According to LDA, AuAlS2 (I-42d) has a maximum phonon frequency at Γ (simulation cell) of 449.3 cm-1 and a direction-averaged hole mass mh (harmonic mean) of 0.496 m₀. At the r²SCAN level, In5Al2GaN8 (Cm, no. 8) shows a maximum phonon frequency at Γ (simulation cell) of 714.0 cm-1 and an alloy formation enthalpy from the Cm parent compounds In5Al3N8 and In5Ga3N8 of 0.759 meV per atom. According to r²SCAN, RhPS (P2_13, no. 198) has a maximum phonon frequency at Γ (simulation cell) of 468.9 cm-1. According to r²SCAN, Cu2InBS4 (I-4) has a maximum phonon frequency at Γ (simulation cell) of 584.1 cm-1 and an alloy formation enthalpy from the I-42d parent compounds CuInS2 and CuBS2 of 26.84 meV per atom. At the MACE-MPA-0 (machine-learned potential) level, NbRu2In (R-3m, no. 166) (constrained to the CrRu2In lattice) shows a maximum phonon frequency at Γ (simulation cell) of 254.8 cm-1. According to r²SCAN, In3GaAsP3 (Pm, no. 6) has a maximum phonon frequency at Γ (simulation cell) of 347.2 cm-1 and an alloy formation enthalpy from the Pmm2 parent compounds In3GaP4 and In3GaAs4 of 4.048 meV per atom. At the r²SCAN level, CsIS2O (Cm, no. 8) shows a maximum phonon frequency at Γ (simulation cell) of 755.7 cm-1 and an alloy formation enthalpy from the R3m parent compounds CsIO3 and CsIS3 of 55.41 meV per atom. At the PET-OMat-S (machine-learned potential) level, FeNiPd2P2 (P-4m2) shows a maximum phonon frequency at Γ (simulation cell) of 432.3 cm-1.